Calculated properties

With r²SCAN, we obtain for interstitial N in zinc-blende BP (F-43m) a closest nitrogen–boron distance, charge state -1 of 1.39 Å.